With r²SCAN, we obtain for VNi₅Ir₆ (space group Immm) a net spin magnetic moment including spin–orbit interaction of 1.15 μB per formula unit.